crystal  symmetry  theory  result
Sr2ScPt4Zn3  P-4m2  r²SCAN  real part of the dielectric function at 633 nm -5.5; imaginary permittivity ε″ at 633 nm 15
Co-Ni-Pt compound Co₂NiPt  Pmm2, orthorhombic  r²SCAN  mean atomic volume 12.1 Å3/atom
LiHo₃Ge₂O₈F₂  C2/c, monoclinic  r²SCAN  bulk elastic modulus 110 GPa
Ni₂MnGeO₆  R3, rhombohedral  r²SCAN+U  valence band edge splitting ΔE_v between spin channels 0.82 eV; opposite-spin conduction band edge above the CBM 1.04 eV
Mn-Pd-Cu compound MnPdCu₂  Pmmn, orthorhombic  r²SCAN  shortest Cu–Cu distance 2.62 Å; minimum Pd–Cu interatomic distance 2.62 Å; minimum Mn–Pd interatomic distance 2.64 Å
zinc aluminum fluoride ZnAlF₅  Immm, orthorhombic  r²SCAN + spin-orbit coupling  r²SCAN energy gap with spin-orbit interaction 6.15 eV
scandium indium boride Sc₃InB₄  Pmmm, orthorhombic  r²SCAN  enthalpy of formation -0.74 eV atom⁻¹
Nb-V-Al compound NbV₂Al₄  I4/mmm, tetragonal  r²SCAN  Nb 4d partial density of states at the Fermi level per eV per Nb atom 1.62; V 3d partial density of states at the Fermi level per eV per V atom 0.74; Al 3p partial density of states at the Fermi level per eV per Al atom 0.092
Sc2Re3Si4  P41212  r²SCAN  computed band-gap energy 0.00 eV
calcium rhodium indium silicide Ca₂Rh₅InSi₂  P4/mbm, tetragonal  r²SCAN  intensity reflection coefficient at 450 nm 45 %; intensity reflection coefficient at 550 nm 52 %; intensity reflection coefficient at 633 nm 57 %; intensity reflection coefficient at 650 nm 57 %
CsGd₂CuSeS₃  Cmcm, orthorhombic  r²SCAN+rVV10  electric field gradient V_zz at Se -4.09 ×10²¹ V/m²; EFG asymmetry parameter η at the Se site 0.46
AgAu2Zn2  P4/mbm  r²SCAN  minimum Au–Zn interatomic distance 2.59 Å; minimum Ag–Au interatomic distance 2.89 Å